formula  case  method  QTAIM charge of a single O atom 4.7 Å away from the defect centre [e]  QTAIM charge of a single O atom 5.0 Å away from the defect centre [e]
m-hafnium oxide  Nb_{Hf}–C_{O} complex, charge -1, on the O site with 4 Hf at 2.14 to 2.25 Å  r²SCAN  -1.30  -1.30